First-principles data

Q: What does r²SCAN+rVV10 give for ordered K₀.₅Li₀.₅InI₄ (P3̄, trigonal)?
A: The mean Bader basin volume (K) is 28.8 Å³, the mean Bader basin volume (Li) is 4.1 Å³, the mean Bader basin volume (In) is 21.7 Å³ and the mean Bader basin volume (I) is 51.5 Å³.

Q: What does DFT (r2SCAN) give for La₆NiPt₂ (P2₁/c, monoclinic)?
A: The field gradient Vzz (Ni) is 5.75 ×10²¹ V/m², the field gradient's asymmetry (Ni) is 0.15, the quadrupole coupling size (Ni) is 22.5 MHz and the highest NQR line (Ni) is 11.3 MHz.